Simulation summary

Within RPBE, Zr_Si–V_Si defect complex in orthorhombic Si1 Zr1 (Cmcm) (remark: the same calculation in r2SCAN missed its lab check on diffusion in compounds; a lower path may exist) is found to have a migration energy E_m (∥ b) of 4.16 eV and a b-axis diffusion activation energy, E_f + E_m, stoichiometric crystal at 300 °C of 9.55 eV.
Within RPBE on rescaled r2SCAN geometries, a substrate-free layer, 0.84 nm thick, parallel to the (001) plane of orthorhombic Ni1 Si1 (Pnma) (12 atomic layers, both faces Si-terminated and cut 0.59 Å above the next Ni layer, with 5.9 O atoms/nm² adsorbed in an ordered layer on the top face) (remark: not checked against measurements) is found to have an adsorption energy per O atom relative to ½ O₂ (negative = bound, no ZPE) of -2.65 eV.
An O atom (bonded to 3 In and 1 Ga; 2.83 Å from the defect) (the lower in coupling of 2 such) at an O vacancy holding one H (charge +1; as H on metal; the missing O was bonded to 4 In; nearest metals In at 2.0 Å, In at 2.3 Å, In at 2.6 Å, In at 2.7 Å and Ga at 3.4 Å) in amorphous 10:1:1 indium-gallium-zinc oxide was studied in DFT-r2SCAN (remark: such values missed their lab check; a learned potential made the glass), where its ¹⁷O quadrupolar coupling constant C_Q equals -2.91 MHz and its quadrupolar asymmetry parameter η_Q equals 0.73.
In- and Ta-codoped o-Hf₀.₅Zr₀.₅O₂ (Pca2₁), In at 12.5% and Ta at 12.5% of the cation sublattice (stress-free, one quasi-random Hf12Zr12In4Ta4O64 cell, lowest unconstrained path found for polarization reversal in 32 formula units) was studied in HSE06 on r2SCAN+rVV10 geometries (remark: not checked against measurements), where its transition-state energy for polarization switching, relative to the initial polar state equals 44.0 meV per formula unit.
Within PBEsol on rescaled r2SCAN geometries, the Ta-O pair (Ta on Al's site and interstitial O) in Al (Fm-3m) (108-site supercell, 2.16 Å apart, sharing 3 host neighbours, O beside 3 Al) (remark: not checked against measurements; takes r2SCAN's k-mesh correction, which is too large for this functional; the interaction reaches far, so further shells and periodic images may matter) is found to have a binding energy E_b (positive values indicate an attractive interaction) of -0.506 eV.
Within r2SCAN+rVV10, a 2-atom Pt cluster on bare β-Mo2N(001) (unreacted with the surface) (remark: this method missed its lab check; rests on an intact structure that is metastable against reacting with the surface; the slab's magnetism may be an artefact; the flat form may be barely stable, or a saddle) is found to have an energy of the heaped or upright form less the flat-lying form of 1.22 eV.
An In atom (neighbours O at 2.04, 2.04, 2.05 and 2.07 Å; nearest metal Zn at 3.21 Å; 3.02 Å from the defect) at an O vacancy (charge +1; the missing O was bonded to 2 In and 1 Ga; nearest metals In at 2.3 Å, In at 2.4 Å, Ga at 2.9 Å, In at 3.0 Å and Zn at 3.4 Å) in amorphous 2:3:1 indium-gallium-zinc oxide was studied in DFT-r2SCAN (remark: not checked against measurements; a learned potential made the glass; it may ionize in a larger cell; this method's Ga and In couplings were 30 to 70% too small in two measured radicals; the isotropic part lacks core polarization; this form is never the stable one in HSE06), where its isotropic ¹¹⁵In HFCC equals 185 MHz, its ¹¹⁵In hyperfine interaction along the principal axis of weakest coupling equals 183 MHz, its second-strongest principal hyperfine coupling to the indium-115 nucleus equals 184 MHz and its ¹¹⁵In hyperfine interaction along the principal axis of strongest coupling equals 187 MHz.
Within optB88-vdW//rev-vdW-DF2, HCOO* → CO₂* + H* on Ni(111) (remark: not checked against measurements) is found to have a ΔE of reaction with adsorbates at infinite separation of 0.22 eV.
An O atom (neighbours Ga at 1.83 Å (which has 4 O), Ga at 1.87 Å (4 O), Zn at 1.97 Å (4 O); 2.59 Å from the defect) at interstitial H (charge 0; as H on metal; nearest metals Zn at 1.9 Å, Ga at 2.7 Å, Ga at 3.0 Å, Ga at 3.2 Å and Zn at 3.4 Å) in amorphous In-Ga-Zn oxide (In:Ga:Zn = 1:2:1) was studied in DFT-r2SCAN (remark: a learned potential made the glass; the structure isn't a minimum in HSE06; this form is never the stable one in HSE06), where its ¹⁷O Fermi contact term equals -33.7 MHz, its oxygen-17 principal hyperfine parameter A of smallest magnitude equals -27.1 MHz, its intermediate-magnitude ¹⁷O A-tensor principal component equals -27.4 MHz and its largest-magnitude ¹⁷O A-tensor principal component equals -46.6 MHz.
the surface reaction SiF₂CH₃_ads → CH₃_ads + SiF₂_ads on NbSi₂(101̄2), Si termination was studied in harmonic transition-state theory on r2SCAN+rVV10//rev-vdW-DF2 (remark: the same calculation in rev-vdW-DF2 missed its lab check on barriers), where its log10 k_f(200 °C) in s⁻¹ equals 2.2, its log10 k_f(300 °C) in s⁻¹ equals 3.9, its log10 k_f(400 °C) in s⁻¹ equals 5.1 and its lg(k_rev/s⁻¹) at 300 °C, site-normalised, unit coverages equals 4.2.
Within RPBE//rev-vdW-DF2, the surface reaction CH₃C(ads) + O(ads) → CH₂C(ads) + OH(ads) on Mo(110) is found to have an E_a relative to separately adsorbed reactants of 1.73 eV.
C₆H₆* → cyclo[CCHCHCHCHCH]* + H* on the Cu(111) surface was studied in r2SCAN+rVV10//rev-vdW-DF2 (remark: the same calculation in rev-vdW-DF2 missed its lab check), where its barrier height from the adsorbed reactant to the transition state equals 1.59 eV and its E_TS − E(gas-phase reactant) equals 0.78 eV.
Within DFT-HSE06, interstitial iron (Feᵢ) in monoclinic B4 C1 (Cm) (remark: a lower state may be missing; less sure for a partly filled d or f shell; a charge may not be stable; the host's gap may be too narrow; this method missed its lab check) is found to have a (-/2-) charge transition level above the VBM of 3.71 eV and a (-/2-) charge transition level below the CBM of 0.09 eV.
Within PBE0-D3(BJ)//ωB97X-D3(BJ), gaseous W(NO) (name: nitrosyltungsten) (remark: the doublet is spin-contaminated, so the true gap may differ much; a ground state's spin is unsure) is found to have a relative electronic energy of the doublet state (quartet = 0) of 0.35 eV.
Within DFT-HSE06, chromium at the arsenic position (Cr_{As}) in alpha-As₂Te₃ (C2/m) (on the 4i site with 6 Te neighbours at a mean 2.87 Å, with the pure elements as reservoirs) (remark: a hybrid suits this metal reservoir poorly; not checked against measurements) is found to have a ΔH_f (E_F = E_VBM + E_g/2) of -1.51 eV, an equilibrium charge state for a mid-gap Fermi level of 0.00 e and an E_f(q = 0, E_F = E_VBM) of -1.51 eV.
Within LAK + Landauer transport, Si substituting for Cu at the (211) twin boundary in θ-CuAl2 (1.36 solute atoms per nm²) (remark: the same calculation in r2SCAN missed its lab check on pure metals' clean boundaries; may include another fault beside the boundary; may not be converged) is found to have a segregation-induced change in GB specific resistance of 0.044 fΩ m², a RA of 0.992 fΩ m², a mean electron reflection probability of 48.0 % and an area-normalized Landauer conductance of 0.4842 ×10¹⁵ S/m².